{"formula": "orthorhombic CuSbSe", "sg": "Pmn2₁", "case": "(100) face, 5.7 Å film", "xc": "vdW-DF-cx", "work function [eV]": 4.56}
{"formula": "cubic Ca₆Mg₂N", "sg": "Fm3̄m", "case": "neutral native Ca interstitial (Caᵢ), 36-atom cell, from the pure elements", "xc": "rMS-RPBEl", "remark": "doubtful: it includes the strain energy of another functional's geometry", "ΔEf [eV]": 3.04}
{"formula": "Zr8Au", "sg": "I4/mmm", "case": "(001) surface, 6.3 Å film", "xc": "HSE06", "remark": "doubtful: it includes the strain energy of another functional's geometry", "surface energy per unit area [J/m^2]": 1.55}
{"formula": "tetragonal Cu₈Ti", "sg": "I4/mmm", "xc": "LDA", "N(E) within ~0.2 eV of EF [states/eV per atom]": 0.728}